According to PBE, La2O3 (P6/mmm) (started as P-62m) has an energy relative to the Ia-3 phase of 233.4 meV per atom.